Calculated properties

With PBEsol, we obtain for a (100) slab of Co3Pt4Ni (I4/mmm) (slab thickness = 7.5 Å) a magnetization M of 1.01 μB per atom.
With r2SCAN+SOC, we obtain for a (100) slab of BaIrGe (P4/nmm) (slab thickness = 4.2 Å) (remark: doubtful) a DOS within ~0.2 eV of E_F of 0.920 states/eV per atom.
Calculations on Ti3MoSi4 (Pm) with PBEsol yield a DOS within ~0.4 eV of E_F of 0.599 states/eV per atom.
With HSE06, we obtain for the (0001) surface of Co2GaGe2 (P-3m1) (14.1 Å film) a work function φ of 4.88 eV.
With HSE06+D3, we obtain for ZrSe2Br2 (P-1) a calculated minimum direct energy gap of 2.186 eV.
With HISS, we obtain for a slab model of the (110) surface of RbK4F5 (parent-cubic {321} orientation, thickness of about 11 Å, with replacement of the outermost potassium by sodium) a calculated minimum direct energy gap of 7.123 eV.
With HSE06, we obtain for the point defect Vac_Ta (q = 0) (site 5 of 7) in Ta7NbN4 (P3m1) (48-site supercell, all Δμ = 0 relative to the elemental phases) (remark: doubtful: it includes the strain energy of another functional's geometry) a formation energy of 2.59 eV.
With r2SCAN+D3(BJ)-ATM+SOC, we obtain for the point defect Tl_In in MgIn2Ga2 (P4/mbm) (1/12 substitution) a DOS within ~0.4 eV of E_F of 0.413 states/eV per atom.
With r2SCAN+D3(BJ)-ATM+SOC, we obtain for the point defect Pt_Al in PdAl2 (Fm-3m) (1/32 substitution) (remark: doubtful) a DOS within ~0.4 eV of E_F of 0.357 states/eV per atom.
Calculations on the (110) surface of MnFe3Ni2 (P4mm) (8.0 Å film) with PBEsol yield a magnetization M of 2.18 μB per atom.
Calculations on Hf2S (Cmcm) with r2SCAN (remark: doubtful: the average over energy may be far from the value at the Fermi level itself, and can even change the other way) yield a DOS within ~0.4 eV of E_F of 0.432 states/eV per atom.
Calculations on the point defect Vac_Cd (q = 0) in MgCdSTe (Pmm2) (32 atoms/cell) with HSE06 yield an average nearest-neighbor outward relaxation at the defect site of -0.269 Å and a maximum host-atom displacement of 0.774 Å.
Calculations on the point defect Bi_Sn (site 2 of 4) in TaSn4S6Se4 (P3m1) (1/12 substitution) with r2SCAN+D3(BJ) yield a DOS within ~0.4 eV of E_F of 0.208 states/eV per atom.
With r2SCAN, we obtain for a neutral Rh-on-Ga antisite in YRh4Ga2Al (R-3m) (32-atom cell) an average nearest-neighbor outward relaxation at the defect site of 0.013 Å and a maximum host-atom displacement of 0.350 Å.
With PBEsol, we obtain for a neutral Sr vacancy in SrPd4Si2 (P42/mnm) (28-atom cell) a DOS within ~0.4 eV of E_F of 0.423 states/eV per atom.
Calculations on VMnCo6 (Amm2) with r2SCAN yield an average volume per atom of 10.2 A^3/atom.